Task: estimate the HSE06 result for NbCo3NiAg (R3m) (remark: doubtful: it includes the strain energy of another functional's geometry).
Answer: excess enthalpy over a mechanical mixture of F-43m NbCo4Ag and F-43m NbNi4Ag 1.342 meV/atom